Computed values

An O atom (bonded to 3 In and 1 Zn at 1.92 to 2.32 Å) in am-InGaZnO4 (defect-free, melt-quenched sample 2) was studied in r²SCAN (remark: such values missed their lab check; a learned potential made the glass), where its quadrupole coupling C_Q of ¹⁷O equals 4.89 MHz and its field-gradient asymmetry η equals 0.34.